Calculated properties

At the PET-OMat-S (machine-learned potential) level, the neutral V_Se defect (site 2 of 3) in ordered PdTe0.5Se1.5 [P21] (24-atom host supercell, chemical potentials taken from the elemental phases) shows a defect formation enthalpy ΔH_f of 1.6 eV.
According to RPBE, the neutral Zn_i defect in ordered Cd0.5Zn0.5Se [P3m1] (32-atom host supercell, chemical potentials taken from the elemental phases) (remark: doubtful: it includes the strain energy of another functional's geometry) has a defect formation enthalpy ΔH_f of 2.6 eV.
At the LDA level, a neutral Se-on-Ga antisite (next to 1 Ga and 3 S) in Ga2SeS [P-6m2] (32-atom cell, from the pure elements) (remark: doubtful: it includes the strain energy of another functional's geometry) shows a defect formation enthalpy ΔH_f of 2.6 eV.
According to rev-vdW-DF2, a neutral N vacancy in TaN [P-62m] (36-atom cell, Ta-rich) (remark: doubtful: it includes the strain energy of another functional's geometry) has a defect formation enthalpy ΔH_f of 1.0 eV.